* chalcopyrite CuGaSe2, (110) facet: r2SCAN+rVV10 IP 5.30 eV
* YAsO4 (Cmcm, No. 63): r2SCAN formation energy from the elements -2.52 eV per atom
* TeO2F (Imm2): r2SCAN volume per atom 15.0 Å³/atom
* Ta3C (C2/m, No. 12), spin polarisation off: r2SCAN formation energy from the elements -0.43 eV per atom
* MgAl3GeN5 (Pc, No. 7): r2SCAN ρ_calc 3.77 g/cm3, energy above the convex hull of competing phases 8 meV per atom, atomization energy per atom 5.30 eV per atom
* CuCo2S4 (Fd-3m, No. 227): r2SCAN ρ_calc 4.91 g/cm3, energy above the convex hull of competing phases -41 meV per atom, atomization energy per atom 4.11 eV per atom, electronic density of states at the Fermi level N(EF) 0.58 per eV per atom; vs observed: density 4.83 g/cm³ (carrollite, calculated from X-ray cell)
* Ni3SiO5 (Pnma, No. 62): r2SCAN+U highest magnetic moment on any atom 1.68 μ_B, μ_0M_s 0.00 T, energetic preference for ferromagnetism over the lowest-lying alternative ordering -10 meV per magnetic atom
* CuHfTaTe5 (P21/m, No. 11), spin polarisation off: r2SCAN+rVV10 ρ_calc 7.91 g/cm3, atomization energy per atom 4.49 eV per atom, electronic density of states at the Fermi level N(EF) 0.355 per eV per atom
* Cr2Cu5Ga3 (P21/m, No. 11): r2SCAN highest magnetic moment on any atom 3.02 μ_B, μ_0M_s 0.00 T, Fermi-level spin polarization magnitude 0.00 %
* Au2(O2)F6 (P-1, No. 2): r2SCAN+rVV10 highest magnetic moment on any atom 0.56 μ_B, μ_0M_s 0.00 T
* BaSr5As3 (R-3, No. 148): r2SCAN ρ_calc 4.28 g/cm3, energy above the convex hull of competing phases 23 meV per atom, atomization energy per atom 3.29 eV per atom, electronic density of states at the Fermi level N(EF) 0.15 per eV per atom
* CuCdSi3As5 (C2, No. 5): r2SCAN+rVV10 volume per atom 21.7 Å³/atom
* Ba2LaNb5O15 (P4/mbm, No. 127), (001) facet: r2SCAN specific surface energy 1.07 J/m^2
* YCr2Si2 (I4/mmm, No. 139), double counting: fixed, bands: pbesol, kelvin: 600: PBEsol+DMFT at 600 K with a fixed double counting minimum of the magnetic-ion character at the VBM and at the CBM (DMFT, 0 if gapless or if the gap is set by a wide band) 0.00 %
* HoTi3Sn (I4/mmm): r2SCAN volume per atom 24.1 Å³/atom
* PmScSiO5 (P4/nmm, No. 129): r2SCAN ρ_calc 5.64 g/cm3, energy above the convex hull of competing phases 286 meV per atom
* YNbCo (P4/nmm, No. 129): r2SCAN ρ_calc 6.77 g/cm3, energy above the convex hull of competing phases 58 meV per atom, atomization energy per atom 5.12 eV per atom, electronic density of states at the Fermi level N(EF) 0.61 per eV per atom
* CoAlB3O7(OH) (P-43m): r2SCAN ρ_calc 4.13 g/cm3, energy above the convex hull of competing phases 16 meV per atom, atomization energy per atom 6.02 eV per atom
* MnSn2O6 (P42/mnm, No. 136): r2SCAN+U highest magnetic moment on any atom 2.66 μ_B, μ_0M_s 0.35 T, energetic preference for ferromagnetism over the lowest-lying alternative ordering 4 meV per magnetic atom
* Co2BPSe6 (R3, No. 146), compare: mixture: BEEF-vdW (remark: relaxed again to a c axis 7% longer than its try's) DFT formation energy E_form (BEEF-vdW) -0.233 eV per atom, BEEF-vdW ensemble standard deviation of the formation energy 0.060 eV per atom, ensemble spread of the energy of decomposition into competing phases 25 meV per atom, share of ensemble functionals that energetically favor it over the mixture of competing phases 67 %
* Nb2Mn3Be (R-3m), (20-25) surface, no spin: PBEsol specific surface energy 3.38 J/m^2
* MgTi2Se3 (P63/mmc, No. 194), (10-11) facet: r2SCAN (remark: perhaps lowered by a distortion) specific surface energy 0.70 J/m^2
* Sr2Al2HfO7 (P-421m), (201) surface: r2SCAN IP 5.70 eV
* CaZnSn2 (R-3m, No. 166): r2SCAN total magnetic moment per atom 0.00 μ_B/atom